Calculated properties

| formula | symmetry | system | method | remark | result |
|---|---|---|---|---|---|
| C2CrTi | R-3m, no. 166 | - | PBEsol | - | DOS near EF (about ±0.4 eV) 0.552 states/eV per atom |
| CrMnSb2 | Pnnm, no. 58 | - | optB88-vdW | - | DOS near EF (about ±0.4 eV) 0.631 states/eV per atom; spin polarization ratio near the Fermi energy 3.37 %; largest local magnetic moment (spin contribution) 3.362 Bohr magnetons |
| Mg3ZnIn2 | P-62m | neutral H interstitial, 36-atom cell | r2SCAN | - | DOS near EF (about ±0.4 eV) 0.382 states/eV per atom |
| ZrMoN2 | P-6m2 | neutral Mo vacancy, 32-atom cell | r2SCAN | - | DOS near EF (about ±0.4 eV) 0.407 states/eV per atom |
| Pt2S2SbSe5Sn2 | Cm, no. 8 | close pair | LDA | - | DOS near EF (about ±0.4 eV) 0.365 states/eV per atom |
| AlAs2Ga2InN2 | Pmm2, no. 25 | - | PBE+D3 | - | DOS near EF (about ±0.4 eV) 0.145 states/eV per atom |
| Al2Ga | P-3m1, no. 164 | Ge_Ga center, 1 in 9 | PBE+D3(BJ) | doubtful | DOS near EF (about ±0.4 eV) 0.303 states/eV per atom |
| HfPtSi2 | Pmn21, no. 31 | - | rev-vdW-DF2 | - | DOS near EF (about ±0.4 eV) 0.341 states/eV per atom |
| Co7Fe | P4/mmm, no. 123 | Au_Co center (site 2 of 4), 14.3% Au | PBE | - | DOS near EF (about ±0.4 eV) 1.157 states/eV per atom; spin polarization ratio near the Fermi energy -62.88 %; total spin magnetic moment of the cell 12.27 Bohr magnetons; largest local magnetic moment (spin contribution) 2.476 Bohr magnetons |
| HfTiC2 | R-3m | neutral C vacancy, 28-atom cell | r2SCAN | - | DOS near EF (about ±0.4 eV) 0.175 states/eV per atom |
| MoS4Ta | P-6m2, no. 187 | Nb_Ta center, 1 in 4 | PBE | doubtful | DOS near EF (about ±0.4 eV) 0.336 states/eV per atom |
| rutile-type O2Ru | - | - | WC | doubtful: the average over energy may be far from the value at the Fermi level itself, and can even change the other way | DOS near EF (about ±0.4 eV) 0.620 states/eV per atom |